When N on O's site in amorphous In-Ga-Zn oxide (In:Ga:Zn = 5:1:6) (at an O site originally bonded to Zn at 1.94 Å, Zn at 1.97 Å, Zn at 2.03 Å, In at 2.10 Å, Fermi level at the conduction band minimum, against ½N2 and ½O2) is calculated with DD-PBE0 (remark: a learned potential made the glass; not checked against measurements, and a related check on crystals missed; one site in one model), the defect formation energy, q = +1 is 5.69 eV and the defect formation energy, q = -1 is 4.24 eV. We ran B2GP-PLYP-D3(BJ)//ωB97X-D3(BJ) on the gas-phase dissociative ionization e⁻ + Co(EtCp)H → CoH⁺ + EtCp + 2 e⁻ (remark: not checked against measurements) and found that its thermochemical threshold Eth(0 K) is 11.19 eV.